According to DD-RSH-CAM, Zn2SnSiN4 in I-4, No. 82 ((001) biaxial strain, ε = -2%) has a computed E_gap of 3.38 eV. According to DD-RSH-CAM, YZnPO in R-3m, No. 166 has a computed E_gap of 2.29 eV. At the DFT-PBEsol level, IrPt2Al2 in P-3m1 (at 5 GPa) shows a computed E_gap of 0.00 eV. According to DFT-r2SCAN, wurtzite ZnS in P63mc (-3% uniaxial strain along [1-100]) has a computed E_gap of 2.70 eV. In the lab, unstrained ZnS (2H, P63mc) shows a band gap of 3.91 eV (2 K, gap at Gamma). At the rMS-RPBEl level, TaPt2S3Se3 in P3m1 (-0.8% uniaxial strain along [1-100]) shows a computed E_gap of 0.00 eV. According to DFT-HSE06, ZnGeN2 in R-3m (+1% biaxial strain in the (10-10) plane) has a computed E_gap of 1.90 eV. Measurements on unstrained ZnGeN2 (Pna21) find a band gap of 3.4 eV (direct). At the r2SCAN50 level, Rb2TlInO4 in P2/m shows a computed E_gap of 5.43 eV. According to DFT-PBEsol, La2RuC in Immm has a computed E_gap of 0.00 eV. According to DFT-HSE06, LiMg2AlO4 in I-42m, No. 121 has a computed E_gap of 5.93 eV. At the DFT-HSE06 level, CsRbIn2Cl6 in Cm shows a computed E_gap of 4.22 eV. According to DFT-HSE06, Rb2PdH2 in I4/mmm, No. 139 has a computed E_gap of 1.76 eV. According to WC, ordered Ba0.75Sr0.25 in Fm-3m, No. 225 has a computed E_gap of 0.00 eV. At the mBEEF level, LaSc2In2N5 in Imm2, No. 44 shows a computed E_gap of 1.31 eV. According to HISS, ordered Cd0.5Hg0.5Se in R3m, No. 160 has a computed E_gap of 0.82 eV. According to DFT-PBEsol, CaSnSeTe in Pmm2, No. 25 (remark: doubtful: the gap is so narrow that the bands may be crossed or inverted) has a computed E_gap of 0.05 eV. At the DFT-r2SCAN level, MgHgC4N4S4 in I-4, No. 82 shows a computed E_gap of 2.84 eV.